Al5As2Sb3 (Cm), (010) surface, 6.3 Å film by HSE12s → electron affinity 4.92 eV
ScOI, sheet by vdW-DF-cx → electron affinity 3.86 eV